DFT results

DFT-r2SCAN run on Ba4GdSbO8 (Cmmm) finished: number of electrons in occupied 5s states per Sb atom = 0.7, mean energy of the filled antimony 5s states measured from the valence band edge = -7.89 eV, number of electrons in occupied 5p states per Sb atom = 1.1, mean energy of the filled antimony 5p states measured from the valence band edge = -4.66 eV, number of electrons in occupied 2p states per O atom = 5.2, mean energy of the filled oxygen 2p states measured from the valence band edge = -2.01 eV
r2SCAN+rVV10 run on Tl₂TiBrCl₅ (I4mm) finished: number of electrons in occupied 3p states per Cl atom = 5.4, mean energy of the filled chlorine 3p states measured from the valence band edge = -1.98 eV
DFT-r2SCAN run on HfTi₂NiPd₃As₄ (Pm) finished: number of electrons in occupied 5d states per Hf atom = 3.1, occupied Hf 5d band center relative to the Fermi level = -3.31 eV, number of electrons in occupied 3d states per Ti atom = 2.9, occupied Ti 3d band center relative to the Fermi level = -2.23 eV, number of electrons in occupied 3d states per Ni atom = 8.9, occupied Ni 3d band center relative to the Fermi level = -2.11 eV
DFT-r2SCAN run on moganite (SiO₂) finished: number of electrons in occupied 3p states per Si atom = 0.9, mean energy of the filled silicon 3p states measured from the valence band edge = -4.51 eV, number of electrons in occupied 2p states per O atom = 5.2, mean energy of the filled oxygen 2p states measured from the valence band edge = -2.64 eV
r2SCAN+U run on MgNi2O4 (Cmcm) finished: number of electrons in occupied 3d states per Ni atom = 8.1, occupied Ni 3d band center relative to the Fermi level = -3.75 eV, number of electrons in occupied 2p states per O atom = 5.1, occupied O 2p band center relative to the Fermi level = -3.57 eV
DFT-r2SCAN run on Rb₂BaP₂O₆ (C2/m) finished: number of electrons in occupied 4p states per Rb atom = 6.0, mean energy of the filled rubidium 4p states measured from the valence band edge = -9.47 eV, number of electrons in occupied 5p states per Ba atom = 5.9, mean energy of the filled barium 5p states measured from the valence band edge = -10.84 eV, number of electrons in occupied 3p states per P atom = 1.5, mean energy of the filled phosphorus 3p states measured from the valence band edge = -5.00 eV
DFT-r2SCAN run on ThCu6 (Pnma) finished: number of electrons in occupied 6d states per Th atom = 3.4, occupied Th 6d band center relative to the Fermi level = -2.96 eV, number of electrons in occupied 5f states per Th atom = 0.6, occupied Th 5f band center relative to the Fermi level = -2.22 eV, number of electrons in occupied 3d states per Cu atom = 9.7, occupied Cu 3d band center relative to the Fermi level = -3.19 eV
DFT-r2SCAN run on Mg4ZnGa2 (Cmcm) finished: number of electrons in occupied 3d states per Zn atom = 10, occupied Zn 3d band center relative to the Fermi level = -7.58 eV, number of electrons in occupied 4s states per Ga atom = 1.6, occupied Ga 4s band center relative to the Fermi level = -6.21 eV, number of electrons in occupied 4p states per Ga atom = 3.1, occupied Ga 4p band center relative to the Fermi level = -2.94 eV
DFT-r2SCAN run on Fe₄Ni₅Pt₃ (P1̄) finished: number of electrons in occupied 3d states per Fe atom = 6.6, occupied Fe 3d band center relative to the Fermi level = -3.36 eV, number of electrons in occupied 3d states per Ni atom = 8.8, occupied Ni 3d band center relative to the Fermi level = -2.13 eV, number of electrons in occupied 5d states per Pt atom = 9.0, occupied Pt 5d band center relative to the Fermi level = -4.11 eV
DFT-r2SCAN run on Fe2Pd6Cu (Fmmm) finished: number of electrons in occupied 3d states per Fe atom = 6.3, occupied Fe 3d band center relative to the Fermi level = -4.14 eV, number of electrons in occupied 4d states per Pd atom = 9.4, occupied Pd 4d band center relative to the Fermi level = -3.00 eV, number of electrons in occupied 3d states per Cu atom = 9.7, occupied Cu 3d band center relative to the Fermi level = -2.63 eV
r2SCAN+rVV10 run on NH4OsCl6 (P-1) finished: number of electrons in occupied 3p states per Cl atom = 5.3, mean energy of the filled chlorine 3p states measured from the valence band edge = -2.21 eV
DFT-r2SCAN run on Bi₂PdAuO₆ (P2₁/c) finished: number of electrons in occupied 6s states per Bi atom = 1.8, mean energy of the filled bismuth 6s states measured from the valence band edge = -9.20 eV, number of electrons in occupied 6p states per Bi atom = 1.3, mean energy of the filled bismuth 6p states measured from the valence band edge = -4.36 eV, number of electrons in occupied 4d states per Pd atom = 8.2, mean energy of the filled palladium 4d states measured from the valence band edge = -3.42 eV